| Formula | System | Method | Remark | Lower estimate of log10 of the relative uptake rate, Cu(111) vs. SiO2, at T = 150 °C | Lower estimate of log10 of the relative uptake rate, Cu(111) vs. SiO2, at T = 250 °C | Upper limit of the common logarithm of the uptake rate on Cu(111) divided by that on SiO2, 150 °C | Upper limit of the common logarithm of the uptake rate on Cu(111) divided by that on SiO2, 250 °C |
|---|---|---|---|---|---|---|---|
| bare Cu(111) versus amorphous SiO2 with 4.1 OH per nm² | initial uptake of HfI4 after the inhibitor butanethiol (100 Pa; a layer with a one-molecule gap in each cell wherever it stays), precursor at 10 Pa | transition-state theory on r2SCAN+rVV10 (no better than guessing on published processes) | this method missed its lab check on sticking probabilities; first steps on ideal surfaces, not a film's selectivity; one patch of a glass that a learned potential made; the limits are for a further step that takes 1 s or no time; the reference surface relaxed to a lower form; the slab has a lower form; this approach missed its lab check on selectivity; uptake on Cu(111) is rough | -15.6 | -15.9 | -11.7 | -10.6 |